Pr2NCl3 (Ibam, orthorhombic) was studied in PBE (remark: 4f moments left out), where its magnetic moment per atom equals 0.00 Bohr magnetons per atom. Li2ZrSb2 (P-3m1, trigonal) was studied in r2SCAN, where its magnetic moment per atom equals 0.00 Bohr magnetons per atom. ScFeRh2 (P4/mmm) was studied in PBE, where its magnetic moment per atom equals 0.00 Bohr magnetons per atom. Within r²SCAN+rVV10, LaNi13 (Fm-3c) (remark: the magnetic order is undecided) is found to have a magnetic moment per atom of 0.61 Bohr magnetons per atom. LuB3O6 (P63, hexagonal) was studied in PBE, where its magnetic moment per atom equals 0.00 Bohr magnetons per atom. Within r²SCAN+U, Ba2Fe2O5 (dibarium ferrite) (P21/m, monoclinic) is found to have a magnetic moment per atom of 0.00 Bohr magnetons per atom. K3OsNb2O9 (P-3m1) was studied in r2SCAN, where its magnetic moment per atom equals 0.00 Bohr magnetons per atom. RbCr2Cl6 (Cm) was studied in r²SCAN+U+rVV10 (remark: the magnetic order is undecided), where its magnetic moment per atom equals 0.00 Bohr magnetons per atom. Within r²SCANh, ZnBe2O3 (Imm2, orthorhombic) is found to have a magnetic moment per atom of 0.00 Bohr magnetons per atom. Li2ZnO2 (I41/acd) was studied in r2SCAN, where its magnetic moment per atom equals 0.00 Bohr magnetons per atom. Within r2SCAN, YCoGeH2 (P63/mmc) (remark: the magnetic order is undecided) is found to have a magnetic moment per atom of 0.06 Bohr magnetons per atom. LiWOs2 (Fm-3m, cubic) was studied in r2SCAN, where its magnetic moment per atom equals 0.00 Bohr magnetons per atom.